Task: estimate the HSE06-D3(BJ)//r2SCAN+rVV10 with a ωB97M-V cluster correction result for the etch step (*O)3Si(CH3) + H2O(g) → (*O)3Si(OH) + CH4(g) (H2O replacing CH3) on α-cristobalite SiO2(101) with 4.9 Si-CH3 per nm² (1.63 nm² supercell) (remark: r2SCAN+rVV10 missed its lab check on barriers).
Answer: forward barrier from the adsorbed state 2.45 eV, ETS (relative to separated reactants) 2.13 eV, ΔE‡_rev (adsorbed products → TS) 3.36 eV and overall activation barrier including desorption (largest uphill energy difference from any state to a later one) 2.45 eV

Task: estimate the r2SCAN+rVV10 result for wurtzite-structure ZnO containing 4.17 at.% sodium and 4.17 at.% boron relative to total cations (unstressed, disorder represented by a single Zn44Na2B2O48 quasirandom cell).
Answer: average Born dynamical charge of O transverse to the c axis -2.05 e and Z*33(O), mean, with axis 3 along c -2.10 e

Q: What does PBE0-D3(BJ) give for gaseous AlMe2F?
A: The coordination bond length Al-C, central atom to ligand is 1.942 angstrom, the coordination bond length Al-F, central atom to ligand is 1.659 angstrom, the intrinsic atomic orbital (IAO) charge of the central Al atom is 1.38 e and the Bader charge of the central Al atom is 2.37 e.

Task: estimate the r2SCAN with semicore states result for a Zn atom (bonded to 4 O at 1.94 to 2.02 Å) (the lower in coupling of 2 such) in amorphous 1:1:2 indium-gallium-zinc oxide (quenched structure 1, no defects) (remark: such values missed their lab check; a learned potential made the glass).
Answer: electric quadrupole interaction constant C_Q(⁶⁷Zn) -11.4 MHz

Task: estimate the HSE06 ΔSCF on r2SCAN geometries result for an O atom (of a hydroxyl; neighbours In at 2.12 Å (which has 5 O), Zn at 2.19 Å (5 O), In at 2.32 Å (5 O); H at 0.967 Å; 0.97 Å from the defect) at interstitial H (charge -1; as a hydroxyl; nearest metals Zn at 2.4 Å, In at 2.7 Å, Zn at 2.8 Å, In at 2.9 Å and In at 2.9 Å) in low-density a-InGaZnO4 model with ρ = 5.24 g·cm⁻³ (remark: a learned potential made the glass; it may ionize in a larger cell; metals trap two of the electrons, and in HSE06 such forms are almost never as stable as charge +1; without the cell's charged background, about 0.2 eV higher per unit of positive charge).
Answer: O 1s core-level shift (CLS) from the mean O binding energy in the pristine film 1.36 eV

Task: estimate the LAK result for orthorhombic BaCuSn2 [Cmcm, #63] (DFT-r2SCAN optimised structure, c0 < a0 < b0).
Answer: ρ₀λ product along a (constant mean free path approximation) 16.2 ×10⁻¹⁶ Ω m², product of bulk resistivity and electron mean free path for current along b, with constant mean free path 43.6 ×10⁻¹⁶ Ω m², product of bulk resistivity and electron mean free path for current along c, with constant mean free path 15.5 ×10⁻¹⁶ Ω m² and resistivity-mean free path product ρλ in the constant-λ approximation (from the orientationally averaged conductivity) 20.1 ×10⁻¹⁶ Ω m²

Task: estimate the RPBE//rev-vdW-DF2 result for the reaction Hf(Cp)* → Hf* + (Cp)* on Hf/N-terminated HfN(100) (remark: this method puts whole depositions too far uphill; the program warned about an electronic state).
Answer: reaction energy E_rxn, non-interacting separate adsorbates 1.69 eV

Q: What does r2SCAN molecular dynamics give for one impact of a neutral 25 eV He atom on clean W(100) (projectile launched perpendicular to the surface, aimed to miss one top-layer tungsten atom by 1.65 Å and another by 1.80 Å, 0 K target, depths taken from the highest host atom, negative above it) (remark: one trajectory, not a mean)?
A: The increase in potential energy at t = 0.4 fs is 0.07 eV, the increase in potential energy at t = 2.3 fs is 0.26 eV, the increase in potential energy at t = 4.1 fs is 0.72 eV, the increase in potential energy at t = 6.1 fs is 1.77 eV, the increase in potential energy at t = 8 fs is 3.96 eV and the increase in potential energy at t = 10.1 fs is 7.68 eV.